First-principles data

HSE06 + spin-orbit coupling predicts that holes in MgPtAu2O4 in P2/m has a thermoelectric power at 900 K and a carrier density of 1e+18 cm⁻³ of 302 μV K⁻¹, a thermoelectric power at 900 K and a carrier density of 1e+19 cm⁻³ of 373 μV K⁻¹, a thermoelectric power at 900 K and a carrier density of 1e+20 cm⁻³ of 199 μV K⁻¹ and a thermoelectric power at 900 K and a carrier density of 1e+21 cm⁻³ of 95 μV K⁻¹.